1. Cs2SeI4 in I4/mmm: DD-RSH-CAM calculated band gap 3.6 eV